Calculated properties

formula, case, functional, remark, quadrupole coupling constant C_Q of ¹¹⁵In [MHz]
amorphous In2O3, "In atom (bonded to 6 O at 2.14 to 2.27 Å), defect-free, quenched sample 7", r²SCAN with semicore states, "such values missed their lab check, which had only other elements; a learned potential made the glass", 137
amorphous indium gallium oxide with an atomic In:Ga ratio of 2:1, "In atom (bonded to 6 O; 3.38 Å from the defect) at an O vacancy holding one H (charge +1; as H on metal; the missing O was bonded to 2 In and 1 Ga; nearest metals Ga at 1.9 Å, In at 2.1 Å, In at 2.2 Å, In at 3.4 Å and In at 3.6 Å)", HSE06 on r²SCAN geometries, "such values missed their lab check, which had only other elements; a learned potential made the glass; the sign means little, as η is near 1", 321
amorphous indium zinc oxide with an atomic In:Zn ratio of 5:1, "In atom (bonded to 6 O at 2.06 to 2.30 Å), defect-free quenched configuration #6", r²SCAN with semicore states, "such values missed their lab check, which had only other elements; a learned potential made the glass", -155
amorphous In-Ga oxide (In:Ga = 3:1), "In atom (bonded to 7 O; to 6 O without the defect; 3.99 Å from the defect) at interstitial H (charge -1; as H on metal; nearest metals In at 1.8 Å, In at 1.9 Å, In at 2.9 Å, In at 3.2 Å and In at 3.3 Å)", LAK on r²SCAN geometries, "such values missed their lab check, which had only other elements; a learned potential made the glass; usually not the lowest form at this charge", -171